Simulation summary

When Br1 Sc1 [R-3m, rhombohedral] is calculated with r2SCAN+rVV10 (remark: the magnetic order is undecided), the magnetization M is 0.42 μB per atom. We ran r2SCAN meta-GGA on Ba2CdB6O12 [R-3] and found that its magnetization M is 0.00 μB per atom. When scheelite-type AgTcO4 is calculated with r2SCAN+rVV10, the magnetization M is 0.00 μB per atom. We ran r2SCAN+rVV10 on Al2S3 [Cc] and found that its magnetization M is 0.00 μB per atom. We ran r2SCAN+rVV10 on GeSb2Se4 [R-3m] and found that its magnetization M is 0.00 μB per atom. We ran r2SCAN meta-GGA on S2 Sm1 Tl1 [R-3m, rhombohedral] (remark: 4f moments left out) and found that its magnetization M is 0.00 μB per atom. When tetragonal ZrOS is calculated with HSE06+D3, the magnetization M is 0.00 μB per atom. We ran r2SCAN+rVV10 on Cd2 S1 Se1 [P-4m2, tetragonal] and found that its magnetization M is 0.00 μB per atom. When Nb4As3 [Cmcm] is calculated with DFT (PBEsol), the magnetization M is 0.00 μB per atom. When 1T-TaS2 is calculated with r2SCAN meta-GGA, the magnetization M is 0.00 μB per atom. We ran r2SCAN meta-GGA on Fe1 Sb2 Ti4 [I4/mcm, tetragonal] and found that its magnetization M is 0.00 μB per atom. We ran r2SCAN meta-GGA on Lu1 O6 Pa2 [Immm, orthorhombic] (remark: the magnetic order is undecided) and found that its magnetization M is 0.11 μB per atom.